compound & space group & system & method & remark & result & experiment \\
\hline
Be2SnGePAs3 & P1 & at 1.5 GPa & DFT (r2SCAN) & - & hole mass (harmonic mean over directions) 0.218 m_e & - \\
ruthenium monophosphide & No. 71 & - & DFT (r2SCAN) & - & transverse speed of sound in a polycrystal 2.477 km/s; elastic Debye temperature 349.3 K & - \\
MnHgTe$_2$ & No. 166 & uudd state & hybrid DFT (HSE06) & - & net magnetic moment 0.00 μB/atom & - \\
2H-gallium monoarsenide & - & strained +3.6% in shear between [0001] and [1$\bar{1}$00] & DFT (PBEsol) & doubtful: two programs disagree under PBEsol & hole mass (harmonic mean over directions) 0.183 m_e & unstrained GaAs (zincblende, F-43m): hole mass = 0.45 m_e \\
Ga$_2$AlP$_3$ & No. 22 & - & DFT (r2SCAN) & - & density of states within about 0.2 eV of the Fermi level 0.307 states/eV per atom & - \\
Zn$_2$In$_2$As$_2$SeS & No. 6 & strained +2.25% in shear between [100] and [010] & hybrid DFT (HSE06) & - & onset of strong absorption (10 per μm) 2.726 eV; reflectance at 589 nm 25.85 %; refractive index at 589 nm 3.056; extinction coefficient at 589 nm 0.185; refractive index at 193 nm 1.941; extinction coefficient at 193 nm 2.344 & - \\
LaHfSbO$_6$ & No. 149 & - & DFT (LDA) & - & calculated smallest direct gap 3.383 eV & - \\
tetragonal lanthanum lead nitride La₃PbN₂ & I4/mmm & - & mBEEF & - & calculated band gap 0.00 eV & - \\
TiZrN$_2$ & No. 187 & - & RPA@r2SCAN & - & formation energy -1.67 eV/atom & - \\
copper dichloride & - & two-dimensional structure, +1.2% in-plane uniaxial strain perpendicular to the shortest lattice vector & DFT (PBEsol) & - & net magnetic moment 0.32 μB/atom & - \\
zinc diphosphide & No. 160 & under biaxial strain of -0.5% in the (11$\bar{2}$0) plane & DFT (r2SCAN) & - & density of states within about 0.2 eV of the Fermi level 0.304 states/eV per atom; mean Fermi velocity 9.753 10⁵ m/s; energy relative to the unstrained cell 0.420 meV/atom; mean in-plane stress, positive in tension -0.821 GPa & - \\
Co$_2$Ag$_2$Ru$_3$ & No. 8 & - & DFT (PBEsol) & - & formation energy 0.41 eV/atom & - \\
In3AlNSb3 & P3m1 & - & DFT (PBEsol) & - & formation energy 0.18 eV/atom & - \\
W$_4$S$_3$Se$_5$ & No. 6 & under biaxial strain of +1.6% in the (001) plane & rev-vdW-DF2 & - & volume 20.1 Å³/atom & - \\
Ca2MnMoO6 & I4/m & - & hybrid DFT (HSE06) & doubtful & calculated band gap 0.00 eV & - \\
Mg$_3$La$_3$Pt$_2$Ag & No. 189 & - & rVV10 & doubtful: it includes the strain energy of another functional's geometry & formation energy -0.70 eV/atom & - \\